With r²SCAN+SOC, we obtain for conduction-band electrons in hexagonal NbNaS2 [P6_3/mmc] (remark: The undoped crystal's own electrons and holes change the coefficient by 10 μV/K or more up to 10¹⁹ per cm³ at 900 K, and the second set's often at heavier doping and lower temperature too. Those values hang on the gap, and on giving electrons and holes the same relaxation time. r2SCAN usually makes a gap too narrow. HSE06 gives these bands a gap of 1.12 eV) a thermopower at 600 K for a doping level of 1e+18 cm⁻³ of -688 μV/K, a thermopower at 600 K for a doping level of 1e+19 cm⁻³ of -494 μV/K, a thermopower at 600 K for a doping level of 1e+20 cm⁻³ of -299 μV/K and a thermopower at 600 K for a doping level of 1e+21 cm⁻³ of -122 μV/K.

With HSE06+SOC, we obtain for TlLuS2 [R-3m] an a-axis Seebeck coefficient αa (undoped, T = 900 K) of 16 μV/K and a thermoelectric power of the undoped crystal parallel to the c axis at 900 K of 508 μV/K.

Calculations on CdZn4O5 [I-4m2] with r²SCAN yield a mean onsite force constant of the cadmium atoms of 160 N/m, a mean onsite force constant of the zinc atoms of 170 N/m and a mean onsite force constant of the oxygen atoms of 192 N/m.

With r²SCAN, we obtain for orthorhombic RuTmGe [Pnma] a highest phonon energy ħω_max of 29 meV.

With r²SCAN, we obtain for W2Co21B6 [Fm-3m] a root-mean-square displacement of W along one axis at 298 K of 0.057 Å, a root-mean-square displacement of Co along one axis at 298 K of 0.060 Å and a root-mean-square displacement of B along one axis at 298 K of 0.068 Å.

With r²SCAN and r²SCAN+rVV10, we obtain for monoclinic YKGeS4 [P2_1] (remark: signs depend on the cell's orientation) a linear EO (Pockels) coefficient r63 of -0.22 pm/V and a linear EO (Pockels) coefficient r41 of 0.00 pm/V.

With r²SCAN, we obtain for monoclinic Al2Ca3As4 [C2/c] (absolute temperature 600 K) a median mean free path of heat carriers of 11 nm, a median velocity of the phonons responsible for heat conduction of 2.8 km s⁻¹ and a median relaxation time of heat-carrying phonons of 3.5 ps.

With PBEsol+SOC, we obtain for orthorhombic In3Au3Sr [Pmmn] an a-axis plasma energy of 5.1 eV, a ħω_p,b of 4.1 eV and a c-axis plasma frequency of 3.8 eV.